Calculated properties

With DFT (r2SCAN), we obtain for an O atom (bonded to 3 In and 1 Ga; 3.79 Å from the defect) (the higher in coupling of 2 such) at interstitial H (charge +1; as a hydroxyl; nearest metals In at 2.5 Å, In at 2.6 Å, In at 2.8 Å, Ga at 2.8 Å and In at 3.1 Å) in a-InGaO (In:Ga = 2:1) (remark: such values missed their lab check; a learned potential made the glass) a C_Q(¹⁷O) of 4.28 MHz and a η (EFG) of 0.19.
Calculations on As on C's site next to N on C's site in C in Fd-3m (charge +1, spin 1/2, about Cs symmetry, nucleus: C with 4 C at 1.53 to 1.55 Å, 2.33 Å from the atom with the most spin, mean of 2 alike) with hybrid DFT (HSE06) yield a ¹³C Fermi contact term a of 39.9 MHz, a ¹³C anisotropic hyperfine parameter b (A∥ = a + 2b) of 3.80 MHz, a ∫(ρ↑ − ρ↓) dV over the atom's Voronoi cell of 0.034 electrons, an atomic s spin population ρ_s (PAW sphere) of 0.006 electrons and a p-orbital spin population in the atom's PAW sphere of 0.017 electrons.
Calculations on one N2 molecule on free-standing monolayer h-BN with a triangular 16-atom hole (ten B and six N) whose 12 rim atoms are replaced by O (faces of the relaxed defect differ, and one is labelled the upper face) with RPBE-D3(0) on r2SCAN+rVV10 geometries (remark: r2SCAN+rVV10 missed its lab check on the few such cases measured) yield an adsorption energy (in its physisorption well on the way in from above, negative if bound) of -0.143 eV.
Calculations on the reaction Si-O + H2 → Si-H + H-O of one molecule with one Si-O bond in glassy La2Si2O7 (at one 1.64 Å bond selected for low product energy, attacked Si coordinated by 4 O, leaving O by 1 Si and 2 La, its other bonds at 96° and 108° to the breaking bond) with rev-vdW-DF2 on r2SCAN+rVV10 geometries (remark: barely checked against measurements; a learned potential made the glass; other bonds change too; probably about 0.2 eV too low, to judge by coupled cluster on molecules; the search is unsure in glasses with a metal; the highest of 3 saddles; includes the molecule's move from another atom, where it may react more easily; a higher saddle may lie on the way) yield an activation energy relative to the molecule's lowest-energy state next to the bond of 1.17 eV.
With harmonic transition-state theory on optB88-vdW//rev-vdW-DF2, we obtain for AlH(CH3)2(ads) → AlH(CH3)(ads) + CH3(ads) on the Al-terminated (110) surface of Al3Ti at a N(CH3)2 precoverage of 3.6 nm⁻² (slab area 1.4 × 10⁻¹⁴ cm² per cell) (remark: the same calculation in rev-vdW-DF2 missed its lab check on clean surfaces' barriers; the layer rearranges into a higher form than its reference, and a lower one may exist; an adsorbed state may be short-lived; it may split as it lands; the saddle has no imaginary mode on a rigid slab) a log10 k_fwd (s⁻¹) at 200 °C of 10.6, a log10 k_fwd (s⁻¹) at 300 °C of 10.9 and a log10 k_fwd (s⁻¹) at 400 °C of 11.0.
Calculations on a Hg atom occupying a Sn lattice site in rutile tin(IV) oxide in P42/mnm (charge 0, spin 1, about D2h symmetry, nucleus: Sn with 6 O at 2.05 to 2.07 Å, 3.75 Å from the atom with the most spin, mean of 4 alike) with DD-PBE0 on HSE06 geometries (remark: the isotropic part lacks core polarization) yield an a_iso(¹¹⁹Sn) of 52.8 MHz and an A_dip(¹¹⁹Sn) (A∥ = A_iso + 2A_dip) of -1.59 MHz.
With DFT-LDA, we obtain for layered hexagonal (held flat) GaN with Ca on 12.5% of the cation sites and Ge on 12.5% of the cation sites (stress-free, one quasi-random Ga36Ca6Ge6N48 cell) (remark: not checked against measurements) an energy difference from the wurtzite phase, E − E_wurtzite of 380.2 meV per formula unit.
With r2SCAN on HSE06 geometries, we obtain for the N–Li complex (N_O–Li_i) in α-quartz silicon(IV) oxide (charge -1, spin 1/2, about C1 symmetry, nucleus: Li with 3 O at 1.85 to 2.10 Å, 1 N at 1.89 Å and 1 Si at 2.51 Å, part of the defect, 2.7 Å from the atom with the most spin) (remark: this charge is never the stable one) a ⁷Li Fermi contact coupling A_iso of 1.94 MHz, a dipolar HFCC A_dip of ⁷Li (A∥ = A_iso + 2A_dip) of 0.83 MHz, a nuclear quadrupole coupling constant of lithium-7 of 0.27 MHz and a ∫(ρ↑ − ρ↓) dV over the atom's Voronoi cell of 0.005 electrons.
Calculations on an O atom (bonded to 2 Si of the surface) of reacted N2O (split into N2 (with no bond to the surface) and O (on Si)) on Si(110), with one H on each top Si atom (coverage 0.80 per nm²) with r2SCAN+rVV10 (remark: other products may be lower) yield an adsorbate–substrate bond distance d(O–Si) of 1.64 angstrom and a height above the topmost non-hydrogen atom of the adsorbate-free surface of 0.8 angstrom.
Calculations on AlH(CH3) adsorbed on Al-terminated γ-TiAl(110) precovered with 8.8 Cl per nm² (1.37 nm² cell) with rev-vdW-DF2 (remark: the surface itself rearranges; the layer rearranges into a lower form than its reference; the layer has a lower arrangement that the search missed; the search may have missed a lower arrangement of the layer; may include a further rebuilding of the surface; the layer is metastable) yield a shortest H–Al bond length between adsorbate and surface of 1.77 angstrom, a length of the Al–C bond in the adsorbed state of 1.93 angstrom, a length of the C–H bond in the adsorbed state of 1.10 angstrom and a length of the Al–H bond in the adsorbed state of 1.64 angstrom.
With RPBE ΔSCF on r2SCAN+rVV10 geometries, we obtain for a C atom (in C7H9Ru; bonded to 3 H and C) of the adsorbed product of the step Ru(EtCp)2 → Ru(EtCp)* + EtCp* on Ir(111), with a quarter layer of O in fcc hollows (2×2) (coverage 0.98 per nm²) (remark: not checked against measurements; the product may have lower forms) a core-level C 1s binding-energy shift (relative to C bonded to 3 H and C in gaseous Ru(EtCp)2, after adding the adsorbate-free surface's work function) of 0.00 eV.
With DFT (PBEsol), we obtain for a single Fe adatom on Ru(10-10) a nearest-neighbor Ru distance at the lowest-energy site of 2.43 angstrom, an adatom height at the lowest-energy site, relative to the outermost atom of the clean surface of 1.35 angstrom, a Bader charge at the most stable site of 0.33 e and a magnitude of the adatom's Hirshfeld magnetic moment (spin only) at the lowest-energy site of 2.97 μB.
Calculations on F on O's site in amorphous In-Ga-Zn oxide (In:Ga:Zn = 1:3:2) (Fermi level at the conduction band minimum, against ½F2 and ½O2) with HSE06 (relaxed in HSE06) (remark: a learned potential made the glass; not checked against measurements) yield a root-mean-square deviation of the formation energy from its site average, charge +1 of 0.37 eV.
Calculations on substitutional W on the Hf site near the interface of amorphous HfO2 on monolayer WS2 (z = 2.2 Å into a-HfO2 (z = 0 at interface 1), bonding neighbors: 7 O) with TASK (remark: one site in one model; the defect moves or rebonds away from this site; not converged with the cell's size; its depth differs with its charge; the same calculation in HSE06 missed its lab check) yield an effective correlation energy U_eff at charge state +1 of -0.07 eV and an effective correlation energy U_eff at charge state 0 of -0.05 eV.
With rev-vdW-DF2 on r2SCAN+rVV10 geometries, we obtain for the reaction Ge-O + NH3 → Ge-NH2 + H-O of one molecule with one Ge-O bond in glassy GeO2 (attack on the Ge of an GeO4 unit at one 1.77 Å bond chosen for a low saddle point, leaving O shared by 2 Ge with a bridging angle of 114°) (remark: not checked against measurements; a learned potential made the glass) a pre-reactive complex energy relative to the separated reactants (free molecule and empty glass) of -0.64 eV.
Calculations on a nitrogen dangling bond with two Ga neighbours and one Al neighbour plus an added F atom, near the interface of Si3N4 grown on the polar faces of Al0.25Ga0.75N (at a depth of 1.0 Å in Al0.25Ga0.75N, measured from interface 2 between its N face (000-1) and Si3N4) with HISS (remark: one site in one model; the defect moves or rebonds away from this site; the site was built around H, so may be tight; a lower structure may be missing; the passivant doesn't stay bonded at the defect; its depth differs with its charge; not checked against measurements) yield a binding energy of F relative to a free F atom (positive if bound), charge state -1 before and after binding of 3.28 eV, a F binding energy E_b (free-atom reference, positive if bound, E_F at Al0.25Ga0.75N midgap) of 3.42 eV and a F removal energy referenced to the free atom at E_F = E_v + E_g of Al0.25Ga0.75N (positive if bound) of 5.72 eV.